compound	case	method	remark	E_elec(S = 3/2) − E_elec(S = 5/2) [eV]
gaseous Mo(PH3)⁻	sextet, anion of: (phosphine)molybdenum	PBE0-D3(BJ)//ωB97X-D3(BJ)	the quartet is spin-contaminated, so the true gap may differ much; the ion is at best metastable	0.37
gaseous CrS⁻	sextet, anion of: chromium monosulfide	PBE0-D3(BJ)//ωB97X-D3(BJ)	the quartet is spin-contaminated, so the true gap may differ much	0.61
gaseous OsF2⁺	sextet, cation of: osmium difluoride	r2SCAN-D4//ωB97X-D3(BJ)	-	0.27
gaseous FeCl	name: iron monochloride	ωB97M-V//ωB97X-D3(BJ)	the quartet is spin-contaminated, so the true gap may differ much; a ground state's spin is unsure	-0.14